Lu2CoGa8 intermetallic [#123], structure optimized with r2SCAN
functional: r²SCAN + SOC
areal ballistic conductance for transport normal to the (001) plane: 0.337 ×10¹⁵ S/m²
areal ballistic conductance for transport normal to the (100) plane: 0.592 ×10¹⁵ S/m²
areal ballistic conductance for transport normal to the (110) plane: 0.622 ×10¹⁵ S/m²
areal ballistic conductance for transport normal to the (101) plane: 0.573 ×10¹⁵ S/m²
areal ballistic conductance for transport normal to the (111) plane: 0.607 ×10¹⁵ S/m²

OH/4H-SiC(0001) (1 OH per surface Si site), etch step (*C)3Si(OH) + H2O(g) → (*C)2Si(OH)2 + *CH (H2O breaking the Si-C back bond), 0.98 nm² supercell
functional: RPBE//r²SCAN+rVV10
remark: r2SCAN+rVV10 missed its lab check on barriers; a higher saddle may lie on the way; on the hexagonally stacked one of this polytype's two terraces; the saddle covers only a later part of the step
E_act (adsorbed reactants → TS): 4.04 eV
E(TS) − E(separated reactants): 3.99 eV

ZnInGaO4 (zinc indium gallium oxide) [#160], titanium-on-zinc substitution, ordered approximant, net defect charge +2 e
functional: DFT (r2SCAN)
separation between the titanium atom and each of its 3 nearest oxygen atoms: 1.86 angstrom
Ti–O stretching force constant for the 3 nearest O neighbors: 14.3 eV/Å²
separation between titanium and its 4th closest neighboring oxygen atom: 1.86 angstrom
Ti–O stretching force constant for the 4th nearest O atom: 12.8 eV/Å²
separation between titanium and its 5th closest neighboring oxygen atom: 2.33 angstrom
Ti–O stretching force constant for the 5th nearest O atom: -1.1 eV/Å²

amorphous indium gallium zinc oxide with an atomic ratio of In:Ga:Zn = 1:1:2, O atom (neighbours Zn at 1.95 Å (which has 4 O), Zn at 2.04 Å (4 O), In at 2.05 Å (5 O), In at 2.14 Å (6 O)), pristine, quenched model 1, 1 eV broadening, energies calibrated against the measured ZnO peak
functional: r²SCAN with half a core hole
remark: not checked against measurements; a learned potential made the glass
O K-edge XANES peak height (absolute cross section, peak 1 of 4): 0.95 Mb
O K-edge XAS intensity at the top of peak 2 of 4 (as a cross section): 0.63 Mb
O K-edge absorption cross section at the 3rd of 4 peaks: 1.11 Mb
O K-edge absorption cross section at the 4th of 4 peaks: 0.45 Mb